First-principles data

Within PBEsol on HSE06 geometries, a Vac_Si-Te_Si pair in silicon (charge +1, spin 1/2, about Cs symmetry, nucleus: Si with 3 Si at 2.34 Å, with the most spin) (remark: the isotropic part lacks core polarization) is found to have an isotropic HFCC of ²⁹Si of -215 MHz and a silicon-29 dipolar hyperfine coupling constant (A∥ − A_iso)/2 of -41.4 MHz.